Simulation summary

We ran DFT-r2SCAN on Li6Ba8Mg2NF23 (Pmmn) and found that its shear modulus is 48 GPa and its Young's modulus is 120 GPa.
When Ti7N8 (R3m) is calculated with DFT-r2SCAN, the shear modulus is 176 GPa and the Young's modulus is 430 GPa.
When Ta10As3Se2 (Cmme) is calculated with DFT-r2SCAN, the shear modulus is 63 GPa and the Young's modulus is 147 GPa.
We ran r²SCAN+U on Ca3Mg21Mn4O32 (Cmmm) and found that its shear modulus is 104 GPa and its Young's modulus is 251 GPa.
We ran DFT-r2SCAN on BaCa2Cl6 (P-31m) and found that its shear modulus is 9 GPa and its Young's modulus is 25 GPa.
We ran DFT-r2SCAN on Co3IrPt4 (P-3m1) and found that its shear modulus is 70 GPa and its Young's modulus is 191 GPa.
We ran DFT-PBEsol on Ni2Sn (P63/mmc) and found that its shear modulus is 43 GPa and its Young's modulus is 120 GPa.
We ran r²SCAN+rVV10 on PbHg6Al8Te20 (I-4) and found that its shear modulus is 17 GPa and its Young's modulus is 43 GPa.